## cubic Cs2KYH6 (Fm-3m), (100) surface plane
r2SCAN results
surface energy σ: 0.30 J/m²

## orthorhombic CaLaGe3 (Cmcm), (150) surface plane
r2SCAN results
surface energy σ: 0.67 J/m²

## orthorhombic La2Lu3YMoSb2 (Amm2), (001) surface plane
r2SCAN results
surface energy σ: 0.99 J/m²

## trigonal Y2RuTe2 (P-3m1), (01-12) surface plane
r²SCAN+rVV10 results
remark: perhaps lowered by a distortion
surface energy σ: 0.41 J/m²

## tetragonal CuZn2AlS4 (I-42m), (102) surface plane
r2SCAN results
surface energy σ: 0.64 J/m²

## monoclinic VO(NO3)3 (P21/c), (100) surface plane
r²SCAN+rVV10 results
surface energy σ: 0.10 J/m²

## hexagonal ScZr2SnN2 (P63/mmc), (10-12) surface plane
r2SCAN results
surface energy σ: 1.49 J/m²

## rhombohedral NaBiHf2O6 (R3), (11-23) surface plane
r2SCAN results
surface energy σ: 1.22 J/m²

## monoclinic RbBa7Sc4Nb4O24 (Cm), (001) surface plane
r2SCAN results
remark: may be polar
surface energy σ: 1.00 J/m²

## cubic LiRe2Al (F-43m), (221) surface plane
r2SCAN results
surface energy σ: 2.43 J/m²

## trigonal Mn2FeRh3 (P-3m1), (10-13) surface plane
r2SCAN results
surface energy σ: 2.31 J/m²

## Pd3Pb3Bi4 (I4/m), (105) surface
r²SCAN+rVV10 results
surface energy σ: 0.69 J/m²

## rhombohedral TlSrO2 (R-3m), (10-14) surface plane
r2SCAN results
remark: perhaps lowered by a distortion
surface energy σ: 0.02 J/m²

## tetragonal Ta2Si (ditantalum silicide) (I4/mcm), (001) surface plane
r2SCAN results
surface energy σ: 2.81 J/m²

## monoclinic CsAgZrTe2S (P21/m), (010) surface plane
r²SCAN+rVV10 results
surface energy σ: 0.49 J/m²

## monoclinic BiCu16Zn7AlSi7Te32 (Cm), (111) surface plane
r2SCAN results
surface energy σ: 0.33 J/m²

## bcc chromium, (100) surface plane
r2SCAN results
surface energy σ: 2.42 J/m²
expt.: Cr (Im-3m): mean surface energy = 2.3 J/m² (solid-vapor, at the melting point)

## wurtsalt ZnZrN2 (P3m1), (01-12) surface plane
r2SCAN results
surface energy σ: 1.42 J/m²

## triclinic Nb11Mo6ReO48 (P1), (010) surface plane
r2SCAN results
surface energy σ: 0.56 J/m²

## SmPd2Al3 (P6/mmm), (11-21) surface
r2SCAN results
surface energy σ: 1.57 J/m²

## rhombohedral Ga12Al11ReN24 (R3), (11-20) surface plane
r2SCAN results
remark: may be polar
surface energy σ: 1.92 J/m²

## rhombohedral CaHf3O7 (R-3m), (0001) surface plane
r2SCAN results
surface energy σ: 0.81 J/m²

## HfWN2 (P63/mmc), (10-11) surface
r2SCAN results
surface energy σ: 1.59 J/m²

## Nb4Mn3Fe (Im-3m), (321) surface
r2SCAN results
surface energy σ: 2.64 J/m²

## monoclinic CdS2 (P21/c), (100) surface plane
r²SCAN+rVV10 results
surface energy σ: 0.45 J/m²

## rhombohedral Na3LiMo6Se8 (R-3), (12-32) surface plane
r2SCAN results
remark: perhaps lowered by a distortion
surface energy σ: 0.40 J/m²

## cubic ZnO (zinc oxide) (F-43m), (110) surface plane
r2SCAN results
surface energy σ: 1.15 J/m²

## tetragonal LiTa3Ru4 (I4/mmm), (103) surface plane
r2SCAN results
surface energy σ: 2.95 J/m²

## tetragonal TiNbMo (I4mm), (103) surface plane
r2SCAN results
surface energy σ: 2.27 J/m²

## AlGeSe (P-3m1), (0001) surface
r²SCAN+rVV10 results
surface energy σ: 0.12 J/m²

## hexagonal LiSr2AsSe (P63/mmc), (11-28) surface plane
r²SCAN+rVV10 results
surface energy σ: 0.84 J/m²

## tetragonal MgInGaTe4 (I-4), (101) surface plane
r²SCAN+rVV10 results
surface energy σ: 0.49 J/m²